formula & symmetry & system & functional & remark & result \\
\hline
FeTiN2 & Pmma & - & r2SCAN & - & volume 10.9 Å³/atom \\
CuGaAl2Si2O10 & Pca21 & - & r2SCAN & - & density 3.87 g/cm³; energy above competing phases 59 meV/atom; cohesive energy 5.76 eV/atom \\
Na2YBiTe4 & P2/m & - & r2SCAN+rVV10 & - & volume 31.8 Å³/atom \\
NbMn2Co4Sn4 & P4/mmm & - & r2SCAN & - & largest atomic moment 3.88 μB; magnetisation 0.00 T; size of the spin polarisation at Fermi level 0.00 %; lead of parallel spins over the best other order -19 meV per magnetic atom \\
GaAlP2 & P-4m2 & - & a search for surface states (r2SCAN) & may differ on a face or cut of like energy & calculated semilocal surface band gap 1.43 eV \\
TiB3O6 & C2/c & - & HSE06 & - & calculated band gap 3.43 eV \\
Cu2Ta4O11 & C2/c & - & r2SCAN & - & bulk modulus 189 GPa \\
Ni4SiTe7 & P3m1 & - & r2SCAN & - & energy of formation -0.17 eV/atom \\
Sr2Pd & R-3m & - & r2SCAN+rVV10 & - & volume 38.3 Å³/atom \\
ordered Mg0.75Cd0.25VF4 & Immm & (100) slab & r2SCAN+U & - & ionization energy 4.53 eV \\
MgB2N2 & R-3m & - & r2SCAN & - & calculated least direct gap 4.81 eV \\
Ba2Pt3Ag8Cd6 & R-3m & (12-32) surface & r2SCAN & - & surface energy 0.84 J/m2 \\